Simulation summary

We ran r2SCAN on a (10-11) thin film of Ni3S2 (approx. thickness 8 Å, Cr instead of the outermost Ni) (remark: doubtful) and found that its density of states within about 0.2 eV of the Fermi level is 0.477 states/eV per atom, its spin polarisation near the Fermi level is 9.56 % and its largest spin moment on one atom is 3.590 μB. When a (0 0 1) slab of YB12 [Fm-3m, No. 225] (7.5 Å thin film) is calculated with PBE, the density of states within about 0.2 eV of the Fermi level is 0.324 states/eV per atom. We ran r2SCAN on a 2D form of 1T-TiSe2 (1 layer thick) and found that its density of states within about 0.2 eV of the Fermi level is 0.251 states/eV per atom. We ran PBE on a (010) film of Ba3Al2Si2 (about 10 Å thick, with Ca for the outermost Ba) and found that its density of states within about 0.2 eV of the Fermi level is 0.641 states/eV per atom. When CoFe [Cmmm, No. 65] is calculated with LDA, the density of states within about 0.2 eV of the Fermi level is 0.855 states/eV per atom, the mean Fermi velocity is 3.739 10⁵ m/s, the spin polarisation near the Fermi level is -65.26 % and the largest spin moment on one atom is 2.670 μB. As measured, CoFe (ordered CsCl type, Pm-3m) has an ordered moment of 3.05 μB (for Fe, approximate). We ran PBE on a (0 0 1) slab of FeB-type TiB (4.6 Å thin film) and found that its density of states within about 0.2 eV of the Fermi level is 1.020 states/eV per atom. When a (1 0 0) slab of TiTaO4 [I-4m2, No. 119] (5.9 Å thin film) is calculated with PBE, the density of states within about 0.2 eV of the Fermi level is 0.408 states/eV per atom, the spin polarisation near the Fermi level is 34.11 % and the largest spin moment on one atom is 0.134 μB. When the (11-20) surface of α-Ti [P63/mmc] (8.8 Å film) is calculated with WC (remark: doubtful), the density of states within about 0.2 eV of the Fermi level is 1.097 states/eV per atom. When a (0 1 0) slab of ordered NiGe0.5Si0.5 [Pmc21, No. 26] (5.6 Å thin film) is calculated with PBEsol, the density of states within about 0.2 eV of the Fermi level is 0.615 states/eV per atom. When a (1 1 0) slab of tetragonal CrB [I41/amd, No. 141] (4.1 Å thin film) is calculated with r2SCAN+rVV10 (remark: doubtful), the density of states within about 0.2 eV of the Fermi level is 0.628 states/eV per atom. When a (0 1 0) slab of TiW [Cmmm, No. 65] (13.7 Å thin film) is calculated with PBEsol, the density of states within about 0.2 eV of the Fermi level is 1.458 states/eV per atom. We ran LDA on CdSnTe3 [R3m, No. 160] and found that its density of states within about 0.2 eV of the Fermi level is 0.558 states/eV per atom. When the (001) surface of rutile VO2 [P42/mnm] (4.2 Å film) is calculated with LDA, the density of states within about 0.2 eV of the Fermi level is 0.361 states/eV per atom, the spin polarisation near the Fermi level is 91.18 % and the largest spin moment on one atom is 0.792 μB. When the (11-20) surface of WC-type NbN [P-6m2] (4.4 Å film) is calculated with PBE, the density of states within about 0.2 eV of the Fermi level is 0.781 states/eV per atom. When BiVC2 [P3m1] is calculated with LDA, the density of states within about 0.2 eV of the Fermi level is 0.490 states/eV per atom. When a (1 1 1) slab of Rh [Fm-3m, No. 225] (10.9 Å thin film) is calculated with PW91, the density of states within about 0.2 eV of the Fermi level is 1.666 states/eV per atom. When a 2D form of MoSeTe [Pm, No. 6] (2-layer) is calculated with LDA, the density of states within about 0.2 eV of the Fermi level is 0.265 states/eV per atom. When a (010) film of FeTe2 (about 9 Å thick) is calculated with r2SCAN+rVV10, the density of states within about 0.2 eV of the Fermi level is 0.351 states/eV per atom, the spin polarisation near the Fermi level is 19.64 % and the largest spin moment on one atom is 2.153 μB. When a (0 0 1) slab of FeSi-type AuBe (4.7 Å thin film) is calculated with PBE+SOC, the density of states within about 0.2 eV of the Fermi level is 0.389 states/eV per atom. We ran r2SCAN on Y2CH2 [P-3m1] (remark: doubtful) and found that its density of states within about 0.2 eV of the Fermi level is 0.055 states/eV per atom. When a (1 0 0) slab of RuNiSi4 [C2/m, No. 12] (18.8 Å thin film) is calculated with r2SCAN, the density of states within about 0.2 eV of the Fermi level is 0.296 states/eV per atom. When a (1 0 0) slab of Ti2Mo5 [C2/m, No. 12] (9.8 Å thin film) is calculated with LDA, the density of states within about 0.2 eV of the Fermi level is 0.936 states/eV per atom. We ran PBEsol on a (1 0 0) slab of ordered Zr0.6Ti0.4N [C2/m, No. 12] (7.1 Å thin film) and found that its density of states within about 0.2 eV of the Fermi level is 0.475 states/eV per atom. When a (1 1 0) slab of Ti2HfCN2 [I4/mmm, No. 139] (6.6 Å thin film) is calculated with r2SCAN, the density of states within about 0.2 eV of the Fermi level is 0.269 states/eV per atom.